We ran r2SCAN+rVV10 on Sn2WMoSe8 (P3m1) and found that its near-Fermi-level density of states (DOS, window half-width ≈ 0.4 eV) is 0.188 states/eV per atom.